Calculated properties

## ordered NbW0.5Mo0.5 in No. 123, neutral V_Nb center, pure-element reservoirs, 32-atom supercell
r2SCAN+SOC results
formation energy: 4.94 eV

## CaPtGa2 in No. 63, (001) surface plane, d_slab = 13.8 Å
r2SCAN+SOC results
surface energy: 1.15 J/m²

## HfZrCSb in No. 164
DFT (PBEsol) results
remark: without LO-TO splitting
highest zone-center phonon: 571 cm⁻¹

## ordered Si0.875Ge0.125 in No. 8
DFT (PBEsol) results
volume: 20.3 Å³ per atom

## CaWO4 in I41/a, Ru substituting for Ca, 1 in 8
hybrid DFT (HSE06) results
calculated widest gap near the Fermi level: 2.722 eV
calculated gap between filled and empty levels: 2.722 eV
net spin moment of the cell: 4 μB
largest spin moment on one atom: 3.285 μB

## LiCd2GaSe4 in I-42m
hybrid DFT (HSE06) results
formation energy: -0.90 eV per atom

## Cd6SSe4Te in No. 5, (100) surface plane, d_slab = 12.9 Å
hybrid DFT (HSE06) results
ionization energy: 6.18 eV

## Ir2PdSi2 in P4/mbm
SevenNet-0 (machine-learned potential) results
remark: without LO-TO splitting
highest zone-center phonon: 406 cm⁻¹

## W3VS7Se in No. 156, Br_Se center, sublattice concentration 1/4
rVV10 results
density of states within about 0.4 eV of the Fermi level: 0.207 states/eV per atom
spin polarisation near the Fermi level: -23.29 %
net spin moment of the cell: 2.617 μB
largest spin moment on one atom: 0.593 μB

## PdSnSe2 in No. 166, (11-20) surface plane, d_slab = 7.9 Å
DFT (r2SCAN) results
mean distance to the nearest neighbour: 2.598 Å
distance between the film's outermost nuclei: 5.987 Å
shortest distance between two atoms: 2.548 Å

## BaPtNiAl5 in No. 44, (100) surface plane, d_slab = 10.3 Å
DFT (r2SCAN) results
mean distance to the nearest neighbour: 2.538 Å
distance between the film's outermost nuclei: 8.778 Å
shortest distance between two atoms: 2.243 Å

## Fe6AlSi5 in No. 71
hybrid DFT (HSE06) results
calculated band gap: 0.00 eV

## CaNi4Au8 in No. 12, neutral Au_i center, 26-site supercell
DFT (r2SCAN) results
remark: doubtful: a label or description may not fit the structure that was computed
largest shift of a host atom: 3.087 Å

## La3RhAl3Ge2 in No. 189, (10-10) surface plane, d_slab = 18.7 Å
HISS results
density of states within about 0.2 eV of the Fermi level: 0.343 states/eV per atom

## Mg2Si in P4/nmm, neutral Mg-on-Si antisite, 24-atom cell
DFT (r2SCAN) results
remark: doubtful
density of states within about 0.4 eV of the Fermi level: 0.296 states/eV per atom

## AgCu7 in No. 65, neutral Ag_Cu center (site 3 of 3), in the copper-rich limit, using a cell of 32 atoms
DFT (PBEsol) results
formation energy: -0.03 eV

## ordered GeSb2Se0.5Te3.5 in No. 8, Ti_Sb center (site 1 of 4), sublattice concentration 1/12
rVV10 results
net spin moment of the cell: 1 μB
largest spin moment on one atom: 0.870 μB

## Cs2SnCl2I2 in No. 139, neutral Sn_I center, 35-site supercell
WC results
net spin moment of the cell: 3 μB
largest spin moment on one atom: 1.810 μB

## PbTe2 in No. 205, neutral Pb_Te center, in the lead-rich limit, using a cell of 24 atoms
DFT-LDA results
formation energy: 0.46 eV

## Zr2TaS6 in No. 12
DFT (r2SCAN) results
remark: doubtful: it includes the strain energy of another functional's geometry
formation energy: -1.58 eV per atom

## LaAu3Ge in No. 8, (010) surface plane, d_slab = 6.5 Å
DFT (r2SCAN) results
work function: 3.67 eV

## Zn4SSe3 in P-43m, Sb substituting for S, 1 in 4
hybrid DFT (HSE06) results
calculated widest gap near the Fermi level: 2.013 eV
calculated gap between filled and empty levels: 0.000 eV

## Cs2SrSn2Se4 in No. 12, (010) surface plane, d_slab = 6.3 Å
DFT (r2SCAN) results
remark: doubtful: the cells may differ in a second way, such as a distortion that only some of them made, so their differences needn't come from the stated change
ionization energy: 4.43 eV

## LiP in No. 14, (010) surface plane, d_slab = 12.3 Å
DFT (PBEsol) results
work function: 4.32 eV